First-principles data

compound	system	theory	remark	C_Q(¹⁷O) [MHz]
non-crystalline InGaZnO4 formed by cooling at 3 kelvin per picosecond	O atom (bonded to 2 In and 1 Zn; 2.95 Å from the defect) at an O vacancy holding two H (charge 0; as two H on metals; the missing O was bonded to 1 In, 1 Ga and 2 Zn; nearest metals Ga at 1.9 Å, Zn at 2.2 Å, In at 2.4 Å, Zn at 2.5 Å and Ga at 3.5 Å)	LAK on r²SCAN geometries	such values missed their lab check; a learned potential made the glass	5.26